{"formula": "triclinic Cr2Ti3Nb(PO4)6", "sg": "P1", "xc": "r2SCAN+U", "electron density of states mass [m_e]": 17, "effective density of conduction states at 300 K [per cm³]": 1.8e+21, "distance to the next conduction band of its spin [eV]": 0.18, "hole density of states mass [m_e]": 11, "effective density of valence states at 300 K [per cm³]": 9.7e+20, "distance to the next valence band of its spin [eV]": 0.05}
{"formula": "LiHfNiGa", "sg": "F-43m", "xc": "r²SCAN", "electron density of states mass [m_e]": 4.7, "effective density of conduction states at 300 K [per cm³]": 2.6e+20, "distance to the next conduction band [eV]": 1.56, "hole mass [m_e]": 0.69, "hole density of states mass [m_e]": 3.8, "effective density of valence states at 300 K [per cm³]": 1.9e+20}
{"formula": "Sr10Al2ClF25", "sg": "Fd-3m", "xc": "r²SCAN", "electron density of states mass [m_e]": 0.51, "effective density of conduction states at 300 K [per cm³]": 9e+18, "distance to the next conduction band [eV]": 1.17, "hole density of states mass [m_e]": 39, "effective density of valence states at 300 K [per cm³]": 6.1e+21, "distance to the next valence band [eV]": 0.00}
{"formula": "triclinic C22H36CdN6O10S4", "sg": "P-1", "xc": "r2SCAN+rVV10", "electron density of states mass [m_e]": 4.2, "effective density of conduction states at 300 K [per cm³]": 2.2e+20, "distance to the next conduction band [eV]": 0.11, "hole mass [m_e]": 8.2, "hole density of states mass [m_e]": 6.5, "effective density of valence states at 300 K [per cm³]": 4.2e+20}